Relaxed structures from a DFT study of B on C's site next to Si on C's site in SiC (P63mc)

They can include metastable forms and reference structures, such as a clean host or a free molecule. Learned potentials proposed many of the starting structures, and made any amorphous part.

A periodic cell (BC198Si201, charge +1), relaxed in HSE06:
400
Lattice="15.3638 0 0 -7.6819 13.3055 0 0 0 20.1123" pbc="T T T"
Si 9.214 0.008 -0.002
Si -0.01 10.643 -0.002
Si 9.44 5.564 1.814
B 10.69 7.726 1.833
C 9.21 0.014 1.888
C -1.503 2.631 1.886
C 10.796 2.62 1.885
C 1.554 2.653 1.886
C 4.617 2.666 1.884
C 7.703 2.698 1.883
C -2.921 5.261 1.88
C 0.056 5.314 1.883
C 3.077 5.328 1.883
C 6.107 5.356 1.882
C -1.52 7.963 1.889
C 1.532 7.988 1.884
C 4.574 8.001 1.885
C 7.562 8.076 1.886
C -3.103 10.587 1.881
C -0.018 10.642 1.887
C 9.185 10.644 1.883
C 3.05 10.656 1.884
C 6.097 10.683 1.878
C -4.608 13.295 1.884
C -1.541 13.297 1.883
C 4.607 13.298 1.881
C 7.684 13.296 1.885
Si 12.323 1.742 2.516
Si 0.023 1.758 2.516
Si 3.083 1.767 2.515
Si 6.143 1.775 2.518
Si 9.235 1.787 2.527
Si -1.436 4.398 2.516
Si 1.564 4.428 2.516
Si 4.589 4.442 2.516
Si 0.017 7.087 2.516
Si 3.056 7.101 2.516
Si 6.082 7.126 2.536
Si -1.542 9.731 2.52
Si 1.522 9.759 2.515
Si 4.577 9.774 2.516
Si 7.605 9.838 2.521
Si -6.149 12.422 2.516
Si -3.086 12.4 2.518
Si -0.002 12.416 2.516
Si 3.064 12.426 2.515
Si 6.134 12.435 2.516
Si 11.019 4.318 2.62
Si 7.551 4.445 2.598
Si -3.003 7.014 2.559
Si -4.674 9.761 2.553
Si 9.033 7.516 2.779
C 0.012 1.767 4.408
C 3.081 1.769 4.406
C 6.151 1.775 4.407
C 9.225 1.784 4.418
C 12.301 1.771 4.411
C -1.51 4.424 4.413
C 1.549 4.43 4.409
C 4.611 4.439 4.409
C 0.004 7.091 4.41
C 3.067 7.098 4.409
C 6.131 7.107 4.428
C -1.541 9.748 4.411
C -4.617 9.755 4.427
C 1.531 9.758 4.407
C 4.598 9.764 4.409
C 7.665 9.768 4.418
C -6.145 12.413 4.408
C -3.073 12.411 4.406
C 0 12.419 4.407
C 3.07 12.424 4.408
C 6.143 12.423 4.409
C 7.664 4.44 4.452
C 10.801 4.419 4.478
C -3.058 7.075 4.451
C 9.173 7.149 4.544
Si 9.217 0.002 5.033
Si 12.29 0 5.036
Si -1.522 2.653 5.036
Si 1.545 2.657 5.031
Si 4.612 2.662 5.032
Si 7.683 2.653 5.049
Si 0.017 5.318 5.037
Si 3.074 5.325 5.035
Si 9.227 5.316 5.046
Si -1.525 7.976 5.048
Si 1.533 7.985 5.033
Si 4.589 7.994 5.042
Si -3.068 10.642 5.037
Si -0.003 10.643 5.031
Si 9.208 10.65 5.048
Si 3.062 10.65 5.033
Si 6.126 10.658 5.042
Si -7.681 13.304 5.033
Si -4.607 13.302 5.031
Si -1.535 13.303 5.029
Si 10.771 2.643 5.066
Si -3.032 5.31 5.078
Si 6.127 5.334 5.061
Si -4.583 7.988 5.079
Si 7.624 8.017 5.119
C 6.145 0.001 6.913
C 9.217 0.001 6.917
C 12.289 0 6.919
C -1.531 2.657 6.919
C 1.541 2.659 6.915
C 4.611 2.662 6.915
C 7.683 2.661 6.926
C 10.759 2.653 6.938
C -3.057 5.318 6.947
C 0.007 5.322 6.921
C 3.075 5.324 6.918
C 6.141 5.329 6.934
C 9.223 5.324 6.925
C -4.602 7.985 6.945
C -1.53 7.984 6.929
C 1.535 7.985 6.918
C 4.601 7.99 6.925
C -3.073 10.643 6.919
C -0.002 10.645 6.916
C 3.068 10.648 6.917
C 6.138 10.648 6.923
C 9.214 10.644 6.925
C -7.681 13.303 6.916
C -4.608 13.304 6.914
C 7.66 7.998 6.969
Si 1.537 0.886 7.546
Si 4.609 0.887 7.544
Si 7.681 0.885 7.55
Si 13.828 0.884 7.548
Si 0.005 3.547 7.547
Si 3.074 3.549 7.546
Si 1.539 6.212 7.549
Si -4.609 11.532 7.548
Si -1.536 11.533 7.546
Si 1.532 11.533 7.547
Si 10.754 0.881 7.557
Si 6.144 3.548 7.552
Si 9.221 3.545 7.556
Si 12.299 3.541 7.56
Si -1.524 6.21 7.561
Si 4.603 6.216 7.557
Si 7.68 6.21 7.562
Si 10.764 6.206 7.562
Si -3.063 8.873 7.561
Si 0.003 8.874 7.552
Si 3.065 8.875 7.551
Si 6.125 8.882 7.574
Si 9.218 8.875 7.565
Si 4.602 11.535 7.551
Si 7.677 11.533 7.552
C 1.537 0.887 9.435
C 4.609 0.887 9.433
C 7.681 0.886 9.437
C 10.753 0.884 9.442
C 13.827 0.885 9.436
C 0.003 3.548 9.436
C 3.074 3.549 9.435
C 6.145 3.549 9.438
C 9.219 3.548 9.441
C 12.294 3.545 9.444
C -1.53 6.211 9.445
C 1.539 6.212 9.437
C 4.607 6.214 9.442
C 7.682 6.21 9.444
C 10.757 6.208 9.444
C -3.069 8.872 9.445
C 0.002 8.873 9.439
C 3.069 8.874 9.439
C 9.218 8.872 9.446
C -4.609 11.532 9.436
C -1.536 11.533 9.435
C 1.534 11.533 9.436
C 4.605 11.533 9.439
C 7.679 11.532 9.439
C 6.136 8.876 9.453
Si 0 0.001 10.058
Si 3.073 0.001 10.056
Si 6.145 0 10.057
Si 9.217 -0.001 10.06
Si 12.291 0 10.061
Si -1.532 2.658 10.058
Si 1.538 2.661 10.057
Si 4.608 2.661 10.056
Si 7.681 2.66 10.058
Si 10.756 2.658 10.06
Si -3.068 5.321 10.06
Si 0.005 5.322 10.059
Si 3.072 5.323 10.059
Si 6.143 5.323 10.059
Si 9.219 5.322 10.061
Si -4.607 7.985 10.061
Si -1.532 7.985 10.062
Si 1.536 7.985 10.06
Si 4.602 7.987 10.066
Si 7.678 7.987 10.061
Si -6.146 10.648 10.059
Si -3.071 10.647 10.059
Si 0 10.646 10.059
Si 3.069 10.647 10.06
Si 6.14 10.65 10.064
C 0 0.001 11.941
C 3.073 0.001 11.94
C 6.145 0 11.94
C 9.217 0 11.943
C 12.291 0 11.943
C -1.533 2.658 11.939
C 1.538 2.661 11.941
C 4.608 2.661 11.939
C 7.681 2.66 11.94
C 10.755 2.66 11.941
C -3.069 5.321 11.94
C 0.005 5.322 11.94
C 3.072 5.323 11.941
C 6.143 5.323 11.94
C 9.218 5.322 11.94
C -4.608 7.985 11.94
C -1.534 7.985 11.943
C 1.536 7.985 11.944
C 4.604 7.986 11.946
C 7.679 7.986 11.941
C -6.147 10.648 11.939
C -3.072 10.647 11.941
C -0.001 10.646 11.943
C 3.07 10.646 11.944
C 6.142 10.649 11.945
Si 0.003 1.774 12.569
Si 3.073 1.774 12.569
Si 6.143 1.773 12.566
Si 9.218 1.773 12.567
Si 12.294 1.774 12.566
Si -1.53 4.432 12.561
Si 1.538 4.434 12.569
Si 4.606 4.434 12.565
Si 7.68 4.435 12.562
Si 10.756 4.434 12.562
Si -3.07 7.097 12.563
Si 0.002 7.096 12.569
Si 3.07 7.096 12.572
Si 6.141 7.098 12.565
Si 9.217 7.098 12.561
Si -4.609 9.762 12.562
Si -1.536 9.759 12.57
Si 1.535 9.759 12.572
Si 4.606 9.76 12.572
Si 7.68 9.763 12.565
Si -6.145 12.422 12.568
Si -3.073 12.42 12.569
Si -0.001 12.419 12.571
Si 3.072 12.42 12.571
Si 6.145 12.421 12.572
C -1.525 4.429 14.446
C 7.677 4.434 14.449
C 10.757 4.435 14.449
C -3.071 7.096 14.449
C 9.216 7.099 14.448
C -4.61 9.765 14.448
C 0.004 1.773 14.46
C 3.073 1.773 14.46
C 6.142 1.772 14.456
C 9.218 1.774 14.457
C 12.296 1.773 14.454
C 1.539 4.433 14.46
C 4.604 4.432 14.453
C 0.002 7.095 14.459
C 3.07 7.096 14.462
C 6.14 7.098 14.452
C -1.537 9.758 14.46
C 1.534 9.758 14.463
C 4.606 9.76 14.462
C 7.679 9.765 14.451
C -6.145 12.423 14.457
C -3.073 12.421 14.46
C -0.001 12.419 14.463
C 3.071 12.421 14.463
C 6.145 12.421 14.462
Si -3.058 5.315 15.05
Si 0.001 0.001 15.08
Si 3.073 0.001 15.08
Si 6.144 0 15.081
Si 9.217 0.001 15.081
Si 12.291 0.002 15.079
Si -1.531 2.659 15.075
Si 1.538 2.66 15.081
Si 4.608 2.661 15.078
Si 7.677 2.659 15.066
Si 10.76 2.659 15.064
Si 0.004 5.32 15.076
Si 3.072 5.322 15.079
Si 6.138 5.32 15.062
Si 9.215 5.322 15.055
Si -4.609 7.992 15.053
Si -1.535 7.982 15.073
Si 1.535 7.984 15.081
Si 4.605 7.985 15.078
Si 7.677 7.991 15.056
Si -3.074 10.647 15.075
Si -0.002 10.645 15.083
Si 3.069 10.647 15.082
Si 6.143 10.648 15.078
Si -6.147 10.65 15.07
C 7.673 2.657 16.949
C 10.765 2.656 16.946
C -3.045 5.308 16.921
C 6.133 5.32 16.943
C 9.215 5.322 16.942
C -4.609 7.996 16.929
C 7.671 7.998 16.933
C 0.001 0 16.967
C 3.073 0 16.968
C 6.143 0 16.97
C 9.215 0.003 16.969
C 12.29 0.002 16.966
C -1.529 2.657 16.963
C 1.54 2.659 16.968
C 4.609 2.661 16.967
C 0.007 5.319 16.963
C 3.073 5.322 16.966
C -1.534 7.98 16.957
C 1.534 7.984 16.968
C 4.604 7.987 16.965
C -3.075 10.647 16.961
C -0.004 10.645 16.97
C 3.067 10.648 16.968
C 6.141 10.65 16.965
C -6.149 10.65 16.955
Si 9.221 3.525 17.54
Si 7.655 6.229 17.531
Si 10.794 6.21 17.494
Si 1.537 0.886 17.595
Si 4.608 0.888 17.595
Si 7.678 0.888 17.594
Si 10.755 0.887 17.591
Si 13.829 0.885 17.593
Si 0.005 3.546 17.593
Si 3.074 3.549 17.594
Si 12.299 3.545 17.578
Si 6.144 3.552 17.583
Si -1.527 6.206 17.581
Si 1.539 6.21 17.592
Si 4.604 6.213 17.588
Si -3.068 8.871 17.572
Si -0.003 8.87 17.595
Si 3.067 8.874 17.594
Si 6.137 8.877 17.585
Si 9.208 8.875 17.559
Si -4.612 11.53 17.589
Si -1.541 11.531 17.595
Si 1.53 11.534 17.597
Si 4.603 11.535 17.591
Si 7.679 11.533 17.59
C 10.822 6.2 19.34
C 9.224 3.521 19.427
C 7.646 6.241 19.411
C 9.2 8.873 19.446
C 1.538 0.884 19.49
C 4.607 0.888 19.49
C 7.676 0.896 19.493
C 10.753 0.891 19.487
C 13.829 0.882 19.486
C 0.009 3.544 19.488
C 3.077 3.55 19.489
C 12.304 3.539 19.476
C 6.147 3.558 19.484
C -1.519 6.203 19.478
C 1.543 6.212 19.484
C 4.607 6.217 19.484
C -3.071 8.864 19.461
C -0.007 8.869 19.49
C 3.064 8.877 19.487
C 6.133 8.88 19.484
C -4.616 11.525 19.487
C -1.548 11.528 19.493
C 1.525 11.538 19.492
C 4.597 11.537 19.483
C 7.676 11.53 19.486
Si 9.233 5.344 19.776
Si 10.741 7.955 19.998
Si 6.141 -0.001 20.106
Si 12.289 0.002 20.105
Si -1.523 2.652 20.108
Si 1.544 2.658 20.109
Si 4.611 2.664 20.106
Si 7.685 2.677 20.095
Si 10.768 2.665 20.099
Si -3.043 5.308 20.089
Si 0.017 5.318 20.107
Si 3.074 5.325 20.106
Si 6.142 5.333 20.092
Si -1.541 7.973 20.107
Si 1.531 7.985 20.108
Si 4.597 7.991 20.106
Si 7.672 8 20.085
Si -3.086 10.626 20.097
Si 9.209 10.638 20.095
Si 3.06 10.651 20.108
Si 6.13 10.656 20.1
Si -7.681 13.302 20.107
Si -4.61 13.301 20.106

A periodic cell (BC198Si201, net moment 1 μB), relaxed in HSE06:
400
Lattice="15.3638 0 0 -7.6819 13.3055 0 0 0 20.1123" pbc="T T T"
Si 0 -0.001 -0.002
Si 9.216 0.004 -0.002
Si -1.53 2.658 -0.002
Si 1.539 2.66 -0.001
Si -1.539 7.982 -0.002
Si -0.004 10.644 -0.002
Si -4.61 13.302 -0.002
Si 9.283 5.395 1.849
C -0.001 0.001 1.886
C 9.215 0.004 1.888
C -1.515 2.642 1.887
C 7.665 2.63 1.885
C 10.792 2.607 1.887
C 1.544 2.657 1.887
C 4.607 2.66 1.887
C -2.952 5.285 1.885
C 0.04 5.319 1.884
C 3.061 5.326 1.883
C 6.08 5.335 1.885
B -4.584 7.94 1.857
C -1.503 7.975 1.888
C 1.542 7.987 1.884
C 4.588 7.992 1.886
C 7.592 8.059 1.887
C -3.071 10.643 1.883
C -0.005 10.644 1.886
C 3.062 10.649 1.884
C 6.116 10.673 1.881
C 9.195 10.664 1.887
C -4.61 13.302 1.886
C -1.543 13.292 1.883
C 4.613 13.292 1.882
Si 6.13 1.749 2.517
Si 12.317 1.738 2.515
Si 0.012 1.765 2.516
Si 3.074 1.769 2.515
Si 9.225 1.775 2.526
Si -1.463 4.415 2.515
Si 1.549 4.431 2.516
Si 4.571 4.438 2.515
Si -3.016 7.055 2.547
Si 0.019 7.095 2.514
Si 3.065 7.1 2.515
Si 6.11 7.112 2.529
Si -1.538 9.745 2.516
Si -4.631 9.793 2.539
Si 1.531 9.758 2.513
Si 4.594 9.766 2.515
Si 7.635 9.814 2.518
Si -6.152 12.426 2.515
Si -3.077 12.412 2.517
Si -0.001 12.415 2.515
Si 3.069 12.42 2.514
Si 6.14 12.426 2.516
Si 10.993 4.323 2.61
Si 7.496 4.36 2.602
Si 9.124 7.413 2.684
C 0.006 1.77 4.409
C 3.075 1.771 4.408
C 6.144 1.769 4.41
C 9.221 1.781 4.419
C 12.299 1.768 4.411
C -1.516 4.427 4.413
C 1.543 4.432 4.41
C 4.603 4.436 4.41
C -3.055 7.079 4.448
C 0.006 7.093 4.41
C 3.071 7.097 4.409
C 6.139 7.099 4.424
C -4.611 9.772 4.431
C -1.539 9.753 4.411
C 1.534 9.758 4.407
C 4.604 9.761 4.409
C 7.671 9.768 4.416
C -6.147 12.42 4.409
C -3.073 12.417 4.409
C 0 12.418 4.408
C 3.072 12.421 4.408
C 6.144 12.421 4.409
C 7.648 4.421 4.465
C 10.798 4.417 4.476
C 9.19 7.14 4.512
Si 0.001 -0.001 5.032
Si 9.217 0 5.032
Si -1.527 2.656 5.033
Si 1.54 2.659 5.03
Si 4.608 2.66 5.031
Si 0.011 5.321 5.034
Si 3.07 5.324 5.034
Si 9.22 5.319 5.029
Si -1.528 7.979 5.042
Si 1.536 7.984 5.031
Si 4.6 7.988 5.036
Si -3.07 10.646 5.037
Si -0.002 10.643 5.029
Si 3.068 10.647 5.03
Si -6.15 10.65 5.041
Si 6.136 10.652 5.036
Si -4.609 13.304 5.03
Si -1.537 13.301 5.032
Si 4.609 13.303 5.034
Si 7.676 2.647 5.056
Si 10.767 2.646 5.061
Si -3.04 5.317 5.071
Si 6.125 5.327 5.06
Si -4.59 7.994 5.056
Si 7.65 8.007 5.086
C 0 -0.001 6.917
C 3.073 -0.001 6.915
C 6.146 -0.001 6.917
C 9.218 -0.001 6.918
C 12.29 -0.001 6.919
C -1.534 2.659 6.919
C 1.538 2.66 6.916
C 4.609 2.661 6.916
C 7.681 2.655 6.932
C 10.757 2.651 6.937
C -3.06 5.32 6.945
C 0.005 5.323 6.92
C 3.073 5.324 6.919
C 6.137 5.327 6.935
C 9.22 5.321 6.919
C -4.601 7.987 6.937
C -1.529 7.985 6.927
C 1.537 7.985 6.918
C 4.604 7.987 6.922
C -3.07 10.645 6.922
C 0 10.645 6.916
C 3.07 10.646 6.916
C 6.14 10.647 6.922
C 9.214 10.646 6.924
C 7.666 7.994 6.952
Si 1.537 0.886 7.544
Si 4.609 0.886 7.544
Si 13.828 0.885 7.546
Si 0.003 3.548 7.546
Si 3.073 3.549 7.545
Si 1.538 6.211 7.547
Si 0.003 8.873 7.549
Si 3.069 8.873 7.547
Si -4.609 11.532 7.546
Si -1.535 11.531 7.547
Si 1.535 11.531 7.545
Si 4.605 11.533 7.548
Si 7.678 11.533 7.549
Si 7.682 0.882 7.552
Si 10.754 0.881 7.555
Si 6.143 3.547 7.551
Si 9.22 3.546 7.552
Si 12.296 3.544 7.557
Si -1.527 6.212 7.558
Si 4.603 6.215 7.555
Si 7.681 6.21 7.554
Si 10.759 6.208 7.552
Si -3.065 8.873 7.555
Si 6.133 8.878 7.563
Si 9.219 8.873 7.555
C 1.536 0.887 9.435
C 4.609 0.887 9.435
C 7.682 0.885 9.44
C 10.754 0.883 9.442
C 13.827 0.886 9.436
C 0.001 3.548 9.436
C 3.073 3.549 9.436
C 6.144 3.548 9.439
C 9.219 3.548 9.44
C 12.293 3.545 9.443
C -1.531 6.211 9.444
C 1.538 6.212 9.437
C 4.606 6.213 9.442
C 7.682 6.209 9.441
C 10.756 6.209 9.44
C -3.069 8.872 9.443
C 0.003 8.873 9.439
C 3.071 8.873 9.438
C 6.139 8.875 9.447
C 9.218 8.872 9.442
C -4.609 11.532 9.436
C -1.535 11.532 9.437
C 1.536 11.532 9.437
C 4.607 11.532 9.438
C 7.679 11.532 9.438
Si 0 0.001 10.057
Si 3.073 0.001 10.056
Si 6.145 -0.001 10.058
Si 12.291 -0.001 10.059
Si -1.534 2.659 10.057
Si 1.537 2.661 10.056
Si 4.608 2.661 10.056
Si 7.681 2.66 10.057
Si 10.755 2.659 10.058
Si -3.07 5.322 10.057
Si 0.003 5.323 10.058
Si 3.071 5.323 10.058
Si 6.144 5.323 10.057
Si 9.219 5.322 10.058
Si -4.607 7.985 10.057
Si -1.532 7.986 10.06
Si 1.537 7.985 10.059
Si 4.604 7.986 10.063
Si 7.68 7.986 10.058
Si -6.146 10.647 10.057
Si -3.071 10.646 10.057
Si 0.001 10.646 10.059
Si 3.071 10.646 10.059
Si 6.142 10.648 10.061
Si 1.536 13.303 10.06
C 0 0.001 11.941
C 3.073 0.001 11.94
C 6.145 0 11.941
C 9.218 -0.001 11.944
C 12.291 0 11.943
C -1.534 2.659 11.939
C 1.537 2.661 11.941
C 4.608 2.661 11.939
C 7.681 2.66 11.94
C 10.755 2.66 11.941
C -3.07 5.322 11.94
C 0.003 5.322 11.94
C 3.071 5.323 11.942
C 6.143 5.323 11.939
C 9.218 5.322 11.939
C -4.608 7.985 11.939
C -1.534 7.985 11.942
C 1.537 7.984 11.943
C 4.606 7.985 11.944
C 7.68 7.986 11.94
C -6.146 10.648 11.938
C -3.072 10.647 11.94
C 0 10.646 11.943
C 3.072 10.646 11.943
C 6.143 10.648 11.943
Si 0.002 1.774 12.57
Si 3.072 1.774 12.57
Si 6.143 1.773 12.566
Si 9.218 1.773 12.567
Si 12.294 1.774 12.567
Si -1.532 4.433 12.563
Si 1.537 4.435 12.57
Si 4.606 4.434 12.566
Si 7.68 4.435 12.563
Si 10.756 4.435 12.563
Si -3.071 7.098 12.564
Si 0.002 7.096 12.569
Si 3.071 7.097 12.572
Si 6.143 7.098 12.565
Si 9.218 7.098 12.562
Si -4.609 9.762 12.563
Si -1.536 9.759 12.57
Si 1.536 9.758 12.572
Si 4.608 9.759 12.572
Si 7.681 9.762 12.565
Si -6.145 12.421 12.568
Si -3.073 12.42 12.569
Si -0.001 12.419 12.571
Si 3.073 12.419 12.572
Si 6.146 12.421 12.571
C -1.528 4.431 14.449
C 9.217 7.099 14.448
C -4.61 9.765 14.449
C 0.002 1.774 14.46
C 3.072 1.774 14.461
C 6.141 1.773 14.455
C 9.218 1.774 14.456
C 12.296 1.773 14.454
C 1.538 4.434 14.46
C 4.604 4.433 14.454
C 7.678 4.434 14.45
C 10.756 4.435 14.451
C -3.071 7.097 14.45
C 0.002 7.095 14.458
C 3.072 7.096 14.462
C 6.142 7.097 14.452
C -1.536 9.759 14.459
C 1.536 9.758 14.462
C 4.608 9.759 14.462
C 7.681 9.765 14.451
C -6.145 12.423 14.458
C -3.073 12.422 14.458
C -0.001 12.419 14.462
C 3.073 12.42 14.462
C 6.146 12.421 14.461
Si 0.001 0.001 15.082
Si 3.072 0.001 15.082
Si 6.144 0.001 15.081
Si 9.218 0.001 15.081
Si 12.292 0.001 15.081
Si -1.533 2.661 15.078
Si 1.537 2.661 15.083
Si 4.607 2.661 15.079
Si 7.676 2.659 15.067
Si 10.76 2.659 15.067
Si -3.062 5.318 15.058
Si 0.003 5.321 15.079
Si 3.072 5.322 15.081
Si 6.139 5.32 15.065
Si 9.216 5.323 15.062
Si -4.609 7.992 15.059
Si -1.534 7.983 15.075
Si 1.536 7.984 15.082
Si 4.608 7.985 15.079
Si 7.679 7.99 15.06
Si -6.146 10.65 15.073
Si -3.074 10.648 15.075
Si -0.001 10.645 15.083
Si 3.071 10.646 15.083
Si 6.145 10.647 15.08
C 7.672 2.656 16.947
C 10.765 2.655 16.946
C -3.052 5.313 16.93
C 6.133 5.319 16.944
C 9.215 5.322 16.947
C -4.608 7.997 16.934
C 7.674 7.997 16.935
C 0.001 0.001 16.968
C 3.072 0.001 16.968
C 6.144 0 16.967
C 9.217 0.002 16.967
C 12.292 0.001 16.966
C -1.532 2.66 16.965
C 1.538 2.661 16.969
C 4.608 2.661 16.967
C 0.004 5.321 16.964
C 3.072 5.322 16.966
C -1.532 7.982 16.956
C 1.536 7.984 16.967
C 4.606 7.985 16.965
C -0.001 10.645 16.968
C 3.07 10.646 16.968
C 6.143 10.649 16.965
C -6.147 10.651 16.956
C -3.073 10.65 16.957
Si 9.219 3.523 17.545
Si 7.656 6.228 17.54
Si 10.786 6.216 17.518
Si 1.537 0.887 17.598
Si 4.608 0.887 17.597
Si 7.679 0.886 17.593
Si 10.756 0.886 17.593
Si 13.828 0.887 17.595
Si 0.002 3.548 17.596
Si 3.073 3.549 17.597
Si 12.295 3.548 17.585
Si 6.144 3.55 17.587
Si -1.531 6.209 17.588
Si 1.537 6.211 17.594
Si 4.605 6.211 17.591
Si -3.065 8.876 17.576
Si -0.001 8.871 17.596
Si 3.071 8.872 17.596
Si 6.141 8.876 17.59
Si 9.211 8.876 17.569
Si -4.61 11.531 17.593
Si -1.539 11.532 17.595
Si 1.534 11.533 17.597
Si 4.607 11.533 17.594
Si 7.681 11.533 17.594
C 9.22 3.512 19.423
C 7.643 6.238 19.414
C 10.807 6.213 19.369
C 9.203 8.877 19.45
C 1.537 0.886 19.49
C 4.608 0.888 19.49
C 7.678 0.889 19.488
C 10.755 0.887 19.486
C 13.828 0.885 19.488
C 0.004 3.547 19.489
C 3.074 3.549 19.49
C 12.298 3.545 19.481
C 6.145 3.553 19.485
C -1.526 6.208 19.482
C 1.539 6.212 19.485
C 4.605 6.213 19.485
C -3.059 8.877 19.455
C 0 8.871 19.488
C 3.07 8.874 19.487
C 6.137 8.878 19.484
C -4.612 11.529 19.488
C -1.54 11.531 19.487
C 1.532 11.535 19.49
C 4.603 11.534 19.484
C 7.679 11.533 19.487
Si 9.229 5.338 19.805
Si 10.753 7.979 20.037
Si 12.291 -0.001 20.108
Si 4.609 2.662 20.11
Si 7.68 2.665 20.1
Si 10.763 2.662 20.103
Si -3.059 5.319 20.101
Si 0.009 5.323 20.109
Si 3.071 5.325 20.109
Si 6.141 5.327 20.1
Si 1.535 7.986 20.109
Si 4.604 7.988 20.109
Si 7.679 7.997 20.097
Si -3.076 10.635 20.104
Si 3.067 10.648 20.109
Si 9.214 10.64 20.106
Si 6.138 10.652 20.106
Si -1.539 13.302 20.107
